Task: estimate the r2SCAN+U+rVV10 shifted to the HSE06 gap result for WSe6ICl6 (space group #2).
Answer: real part of the refractive index at 589 nm with the electric field 30° off the a axis 2.52, RI at 589 nm (25° from the c axis) 2.66 and refractive index n at 43° from [010] (λ = 589 nm) 3.38